Computed values

HfO₂ in the orthorhombic Pbcn structure with 3.12% Co on the cation sublattice and 1.56% charge-compensating vacancies on the O sublattice, stress-free, one quasi-random Hf31CoO63 cell | HSE06 on r²SCAN+rVV10 geometries (remark: not checked against measurements) | energy relative to the polar Pca21 phase 14.1 meV per formula unit
gaseous AlMe(NMe3), name: methyl(trimethylamine)aluminium | ωB97M-V//ωB97X-D3(BJ) | Al 3s share of the orbital emptied by vertical ionization 42 % | Al 3p share of the orbital emptied by vertical ionization 29 % | C 2p share of the orbital emptied by vertical ionization 15 % | share of the orbital emptied by vertical ionization that lies outside the free atoms' occupied shells 4 % | root-mean-square radius of the orbital emptied by vertical ionization 1.9 Å
hydroxylated monoclinic HfO₂ (-111) facet with 2.3 terminal OH and 2.3 μ-OH groups per nm², Cl atom (in C10H10ClHf; bonded to Hf, and to Hf of the surface) of the adsorbed product of the step O-H* + HfCp2Cl2 → O-Hf(C5H5)2Cl* + HCl, coverage 0.76 per nm² | r²SCAN ΔSCF on r²SCAN+rVV10 geometries (remark: its lab check passed, but had no case like this; the product may have lower forms) | core-level Cl 2p3/2 binding energy (from the vacuum level of the adsorbate-free surface, calibrated to one measured line) 204.12 eV
gas-phase reaction Fe(EtCp)2 → Fe(EtCp) + EtCp | a collision-limit estimate on CCSD(T)//PBE0-D3(BJ) (remark: not checked against measurements; a ground state's spin is unsure) | log10 of an upper bound on the high-pressure rate constant in s⁻¹ (200 °C) -31.7 | log10 of an upper bound on the high-pressure rate constant in s⁻¹ (300 °C) -22.3 | log10 of an upper bound on the high-pressure rate constant in s⁻¹ (400 °C) -15.6
α-quartz SiO2 (space group P3221), Zr on Si's site, charge -1, spin 1/2, about C2 symmetry, nucleus: Zr with 4 O at 2.00 to 2.02 Å, part of the defect and with the most spin | r²SCAN on HSE06 geometries (remark: hardly checked against measurements for such a metal; a lower, rearranged state exists; the orbital term is left out, and may be large; the isotropic part lacks core polarization; in a test radical the isotropic part was over 25% off the all-electron value) | axial ⁹¹Zr hyperfine coupling b (A∥ = a + 2b) -3.49 MHz
β-silicon nitride (space group P6₃/m, #176), defect pair of a C-for-N substitution and a C-for-Si substitution, charge +2, C1 but nearly Cs symmetry, local vibrational mode: the 3rd highest of 3, shared by the defect's C and C, in a phonon gap | HSE06 at r²SCAN's lattice (remark: its lab check passed, but had no case like this; may lie within the host's longitudinal optical band) | harmonic wavenumber 784 cm-1
amorphous Ga-Zn oxide (Ga:Zn = 1:5), Zn atom (bonded to 4 O at 1.95 to 2.06 Å) (the lower in coupling of 2 such), defect-free, quenched sample 2 | LAK on r²SCAN geometries (remark: such values missed their lab check; a learned potential made the glass) | quadrupole coupling C_Q of ⁶⁷Zn -20.3 MHz
pristine Co(0001), ordered monolayer of the thiol C11H24S (R-SH → RS* + ½ H2, R = undecyl), 3.81 molecules per nm², 1 per cell | BEEF-vdW on rev-vdW-DF2 geometries (remark: not checked against measurements; uncertain by about 0.2 μB) | change in the ferromagnetic slab's spin moment on coating -0.5 μB per molecule
a-In–Ga–Zn–O with cation ratio In:Ga:Zn = 1:4:1, O atom (bonded to 3 Ga; 3.01 Å from the defect) at interstitial H (charge +1; as a hydroxyl; nearest metals Ga at 2.5 Å, Zn at 2.5 Å, In at 3.0 Å, Ga at 3.4 Å and In at 3.4 Å) | LAK on r²SCAN geometries (remark: such values missed their lab check; a learned potential made the glass; the sign means little, as η is near 1) | quadrupole coupling C_Q of ¹⁷O 2.41 MHz
amorphous Al₂O₃ with 7.2 OH per 100 Å² of surface, (dimethylamino)trimethylsilane adsorbed, 1.11 nm² cell | r²SCAN+rVV10 (remark: not checked against measurements; one patch of a glass that a learned potential made; the slab has a lower form) | molecular adsorption energy (negative if bound) -1.18 eV
the reaction CH2NH* → CH2N* + H* on Mo(110) | RPBE//rev-vdW-DF2 (remark: not checked against measurements) | reaction energy (each species adsorbed separately) -0.63 eV
InGaZnO₄ in the amorphous state, O atom (bonded to 3 Ga; 3.14 Å from the defect) at interstitial H (charge +1; as a hydroxyl; nearest metals Ga at 2.5 Å, Zn at 2.5 Å, Zn at 2.5 Å, Zn at 2.6 Å and Ga at 3.0 Å) | r²SCAN (remark: such values missed their lab check; a learned potential made the glass) | quadrupole coupling C_Q of ¹⁷O 5.66 MHz | field-gradient asymmetry η 0.36
otherwise H-covered Si(001)-2×1 at ε∥ = −1.5%, reaction Cl* + H* → HCl(g) (recombinative desorption) with one atom from each of two neighbouring top atoms that aren't dimerised (SiH-Cl and SiH-H), 2.29 nm² cell | r²SCAN+rVV10 (remark: not checked against measurements) | reaction energy (to the separated products) 0.89 eV | reaction energy (to the adsorbed products, before desorption) 0.76 eV | desorption energy of the gaseous product 0.13 eV
RuH₂(PF₃)* dissociation into RuH₂* and PF₃* on Ru(0001) | harmonic transition-state theory on optB88-vdW//rev-vdW-DF2 (remark: the same calculation in rev-vdW-DF2 missed its lab check on barriers; an earlier saddle may be higher) | log10 of the forward rate constant in s⁻¹ (200 °C) 10.6 | log10 of the forward rate constant in s⁻¹ (300 °C) 10.9 | log10 of the forward rate constant in s⁻¹ (400 °C) 11.1 | log10 of the backward rate constant in s⁻¹ (300 °C, per site at unit coverages) 7.6
rock salt Al0.67Sc0.33N with compensating vacancies on 2.08% of the cation sites and compensating vacancies on 2.08% of the N sites, stress-free, one quasi-random Al31Sc16N47 cell | r²SCAN+rVV10 | volume per cation site 18.85 Å³
amorphous In-Ga-Zn oxide (In:Ga:Zn = 2:1:1), O atom (bonded to 3 In and 1 Zn; 3.16 Å from the defect) at interstitial H (charge -1; as a hydroxyl; nearest metals In at 2.6 Å, In at 2.7 Å, Zn at 2.8 Å, Ga at 2.8 Å and Zn at 3.2 Å) | HSE06 on r²SCAN geometries (remark: such values missed their lab check; a learned potential made the glass; it may ionize in a larger cell; metals trap two of the electrons, and in HSE06 such forms are almost never as stable as charge +1) | quadrupole coupling C_Q of ¹⁷O -1.29 MHz
the reaction C2H4* → CH2CH* + H* on Co/Si-terminated CoSi2(110) | RPBE//rev-vdW-DF2 | activation barrier from the adsorbed reactant 1.29 eV | energy of the transition state relative to the gas-phase reactant 0.44 eV
5-layer stack of MoS2 in AbA CaC BcB CaC AbA stacking, sites lettered from the bottom, anions in capitals | LDA (remark: not checked against measurements; the LDA lacks long-range dispersion) | interlayer binding energy (per interface) 12.59 meV/Å²
clean p(2×2)-reconstructed Si₀.₅Ge₀.₅(100) surface with asymmetric dimers, PH3 adsorbed, 1.22 nm² cell, gas at 10 Pa | transition-state theory on rev-vdW-DF2//r²SCAN+rVV10 (remark: not checked against measurements; one random arrangement of the alloy) | log10 of the equilibrium fractional coverage by the intact molecule, ignoring reactions (250 °C) -2.2
product-side complex on the gas-phase ligand-exchange pathway from InCl₃ + AlH₃ to InHCl₂ + AlH₂Cl, singlet | ωB97X-D3(BJ) | Cl-Al Mayer bond order (additional bond between the two reactants) 0.78 | total Hirshfeld charge on the first reactant's atoms -0.05 e
a-In–Ga–Zn–O with cation ratio In:Ga:Zn = 10:1:1, nearest metal to an H on metal at an O vacancy holding one H (charge +1) | LAK ΔSCF on r²SCAN geometries (remark: not checked against measurements; a learned potential made the glass; without the cell's charged background, about 0.2 eV higher per unit of positive charge) | core-level In 3d binding-energy shift (relative to its element's mean in the defect-free film, mean over 11 sites where that is In) 0.31 eV | core-level In 3d binding-energy shift (relative to its element's mean in the defect-free film, lowest of 11 sites where that is In) 0.10 eV | core-level In 3d binding-energy shift (relative to its element's mean in the defect-free film, highest of 11 sites where that is In) 0.66 eV | core-level In 3d binding-energy shift (relative to its element's mean in the defect-free film, mean over the 7 sites where it's bonded to 4 O and 1 H) 0.23 eV | core-level In 3d binding-energy shift (relative to its element's mean in the defect-free film, mean over the 3 sites where it's bonded to 5 O and 1 H) 0.40 eV
polar Pca2₁ phase of ZrO₂ with 12.5 cat.% Bi and compensating vacancies on 3.12% of O sites, stress-free, one quasi-random Zr28Bi4O62 cell, uniform polarization reversal with oxygen crossing the cation planes, through Pbcm | HSE06 on r²SCAN+rVV10 geometries (remark: not checked against measurements) | switching barrier 182.4 meV per formula unit
gas-phase dissociative electron attachment e⁻ + SiMe2(nBu) → SiMe(nBu) + CH3⁻ | B2GP-PLYP-D3(BJ)//ωB97X-D3(BJ) (remark: not checked against measurements) | thermochemical threshold energy at 0 K 2.76 eV
second transition state in the aqueous cleavage of the Hf-N bond of Hf(NH2)3-NHHf(NH2)3 (a cluster model of a nitrogen-rich nitride of Hf) by HF, 3 further explicit waters, etchant at 1 mol/L, a path on which the metal first binds the new group; at this point: Hf-N breaks | ωB97M-V/SMD//B3LYP-D4 | Hf-N Wiberg bond order (bond to the leaving group) 0.04 | intrinsic atomic orbital charge on the central Hf 1.58 e | intrinsic atomic orbital charge on the leaving N -0.99 e
A-lanthanum oxide, defect pair of an O vacancy and the H interstitial, charge -2, spin 3/2, on the O site with 4 La at a mean 2.39 Å, about C3v symmetry, nucleus: O with 4 La at 2.31 to 2.46 Å, 2.41 Å from the atom with the most spin, mean of 3 alike | HSE (remark: the ground state is unsure; the sign means little, as η is near 1) | quadrupole coupling eQVzz/h of ¹⁷O 1.16 MHz | field-gradient asymmetry η 0.91
V_O defect in amorphous In-Ga-Zn oxide, In/Ga/Zn = 4/2/3 | r²SCAN (remark: a learned potential made the glass; not checked against measurements; the RPA puts such levels lower in energy; leaves out sites that trap nothing; some of its traps are shallow in r2SCAN, and may ionise in a larger cell) | standard deviation over sites of the transition level (+2/0) 0.36 eV | standard deviation over sites of the transition level (+2/0, after any downhill hop at each charge) 0.29 eV | standard deviation over sites of the transition level (+2/0, with both charges kept at one site) 0.25 eV
substrate-free brookite-type TiO₂ film ((111) orientation, 3 cation layers), indexed on a 9.2 × 5.4 × 5.1 Å cell, bare | r²SCAN+rVV10 (remark: not checked against measurements) | effective coordination number in cation layer 1 (counted from the surface, mean of both faces) 4.8 | effective coordination number in cation layer 2 (counted from the surface, mean of both faces) 5.5
the aqueous cleavage of the Si-O bond of Si(OSiH3)F2-OSiH3 (a cluster model of SiO2) by HF, 1 further explicit water, etchant at 1 mol/L, associative path | LC-ωPBE-D3(BJ)/SMD//B3LYP-D4 (remark: this method missed its lab check) | Gibbs energy of the reactant complex relative to the separated reactants (25 °C) 26.5 kJ/mol | Gibbs energy of the first intermediate relative to the separated reactants (adduct, 25 °C) 51.6 kJ/mol | Gibbs energy of the second transition state relative to the separated reactants (H transfer, 25 °C) 53.6 kJ/mol | Gibbs energy of the second intermediate relative to the separated reactants (adduct, 25 °C) 35.6 kJ/mol | Gibbs energy of the third transition state relative to the separated reactants (Si-O breaks, 25 °C) 43.7 kJ/mol | Gibbs energy of the product complex relative to the separated reactants (25 °C) 37.0 kJ/mol
the gas-phase reaction Hf(tBu)(OMe)3 → Hf(OMe)3 + tBu | a collision-limit estimate on PBE0-D3(BJ) (remark: not checked against measurements) | log10 of an upper bound on the high-pressure rate constant in s⁻¹ (200 °C) -6.4 | log10 of an upper bound on the high-pressure rate constant in s⁻¹ (300 °C) -1.5 | log10 of an upper bound on the high-pressure rate constant in s⁻¹ (400 °C) 1.9
monoclinic zirconia, F-for-O substitution, charge 0, spin 1/2, on the O site with 3 Zr at a mean 2.09 Å, about C1 symmetry, nucleus: Zr with 7 O at 2.08 to 2.27 Å, 3.25 Å from the atom with the most spin | HSE (remark: hardly checked against measurements for such a metal; the orbital term is left out, and may be large; the isotropic part lacks core polarization) | axial ⁹¹Zr hyperfine coupling b (A∥ = a + 2b) -6.12 MHz
gas-phase ion-pair formation e⁻ + SnCl2(OMe2) → SnCl2⁻ + Me2O⁺ + e⁻ | PBE0-D3(BJ)//ωB97X-D3(BJ) (remark: not checked against measurements) | thermochemical threshold energy at 0 K 8.68 eV
bare Cu(111) surface, reaction Si(nBu)(OH)3 → Si(nBu)(OH)2* + OH* (Si(nBu)(OH)3 = butyltrihydroxysilane), 0.88 nm² cell, gas at 10 Pa | transition-state theory on rev-vdW-DF2//r²SCAN+rVV10 (remark: this method missed its lab check on sticking probabilities; crowded by its periodic images; the product can fall back, so it assumes a further step that takes 1 s; with estimated vibrations) | log10 of the net rate per site in s⁻¹, ignoring competing reactions (150 °C) -16.5 | log10 of the net rate per site in s⁻¹, ignoring competing reactions (250 °C) -16.2 | log10 of the net rate per site in s⁻¹, ignoring competing reactions (350 °C) -16.0 | log10 of the net rate per site in s⁻¹, ignoring competing reactions (450 °C) -15.8